DFT results

| formula | case | method | remark | E_ads before reaction (negative = bound) [eV] | E_rxn at the most stable site found (product vs. separated reactants) [eV] |
|---|---|---|---|---|---|
| bare HfO₂(1̄11) slab of the monoclinic polymorph | reaction Hf(NMe2)4 → Hf(NMe2)3* + NMe2* (dissociative adsorption), cell cross-section 1.31 nm² parallel to the surface | RPBE//r2SCAN+rVV10 | not checked against measurements | -0.06 | -0.43 |